Cu₂HgGeTe₂Se₂ (space group C2), iron atom occupying a copper lattice site, growth conditions giving the lowest defect formation energy
functional: r2SCAN+rVV10 with HSE06 band edges
remark: further charges may be stable
defect formation energy E^f for a mid-gap Fermi level: 0.40 eV

CaCdSn₂Se₄ (space group P2/m)
functional: r2SCAN+rVV10
enthalpy of formation: -0.92 eV per atom

LiCa7Ge3H3 (space group Pnma), N on Ge's site, site 4c at 0.39 0.25 0.42
functional: r2SCAN with HSE06 band edges
trap level Et − Ev (0/+): 1.03 eV
trap depth Ec − Et (0/+): 0.21 eV

C₃H₁₂NNaO₈P₂ (space group P1̄), sulfur atom occupying an oxygen lattice site, Wyckoff position 2i (0.36, 0.3, 0.97)
functional: r2SCAN+rVV10 with HSE06 band edges
trap level Et − Ev (0/+): 1.36 eV
trap depth Ec − Et (0/+): 5.32 eV

chalcostibite CuSbS₂, sulfur on the antimony site, growth conditions giving the lowest defect formation energy
functional: r2SCAN+rVV10 with HSE06 band edges
formation energy in the +1 charge state with the Fermi level at the valence band maximum: 1.99 eV
formation energy in the -1 charge state with the Fermi level at the valence band maximum: 2.99 eV

FeCo₃Ga₂(101̄1) surface (space group P3̄m1), terminated by half a plane of Ga, with 3 Co beneath
functional: r²SCAN
scalar surface stress ½ Tr f (positive if tensile): 2.0 N/m

BaGeF₆ (space group R3̄m), oxygen atom occupying a fluorine lattice site
functional: r2SCAN with HSE06 band edges
photoluminescence linewidth at 300 K for recombination of a valence-band hole with the defect in charge state -1: 0.83 eV

BaVO₃(111) surface (space group Pm3̄m), V-terminated, with BaO₃ beneath and, on the other side, BaO₃-terminated, with V beneath
functional: r²SCAN
mean surface energy γ: 1.20 J/m^2
average tensile surface stress (τ11 + τ22)/2: -2.7 N/m